formula & symmetry & system & functional & remark & result \\
\hline
alpha-alumina & R-3c & S_O center, charge +1, spin 1/2, about C2 symmetry, nucleus: Al with 6 O at 1.84 to 2.06 Å, 4.74 Å from the atom with the most spin, mean of 2 alike & HSE06 & this charge is never the stable one & quadrupole coupling constant C_Q(²⁷Al) 3.56 MHz; EFG asymmetry parameter η 0.29; Voronoi atomic spin population ρ 0.004 electrons; p-orbital spin population in the atom's PAW sphere 0.002 electrons; N_d↑ − N_d↓ in the atom's PAW sphere 0.001 electrons \\
TaH3Cp2 adsorbed on N-terminated ε-TaN(10-11) & - & - & detailed balance with unit sticking on optB88-vdW//rev-vdW-DF2 & the same calculation in rev-vdW-DF2 missed its lab check on binding energies; an adsorbate's ring lies on the surface, and has nearly left its metal & log10 of the desorption rate constant in s⁻¹ at 200 °C -20.0; log10 of the desorption rate constant in s⁻¹ at 300 °C -13.3; log10 of the desorption rate constant in s⁻¹ at 400 °C -8.7 \\
OH-terminated m-HfO2(-111) (terminal OH: 2.3 nm⁻², bridging OH: 2.3 nm⁻²) & - & surface Hf atom (bonded to 6 O, and to O of the adsorbate; 1.6 Å below the adsorbate-free surface's top heavy atom) beside the adsorbed product of the step O-GaEt2* + H2O → O-GaEt(OH)* + C2H6 (earlier: GaEt3 binds at O-H and loses Et as C2H6), coverage 0.76 per nm² & r2SCAN ΔSCF on r2SCAN+rVV10 geometries & its lab check passed, but had no case like this; its calibration, in a metal, may not carry over; the product may have lower forms; less sure for a transition metal in a compound & BE(Hf 4f7/2) relative to E_vac of the surface prior to adsorption (single-line experimental calibration) 21.48 eV \\
V_O near the orthorhombic HfO2(100)/amorphous SiO2 interface & - & 0.7 Å into the orthorhombic HfO2 from interface 1, at a site bonded to 2 Hf, Fermi level at the VBM of orthorhombic HfO2, against O2 molecules & HSE06 & one site in one model; not checked against measurements & defect formation energy in charge state +1 1.64 eV; defect formation energy in charge state 0 6.53 eV \\